Simulation summary

We ran GLLB-SC on C3H9ClSi (P21/m, #11) (at 4 GPa) and found that its conduction-band effective mass is 1.11 m₀.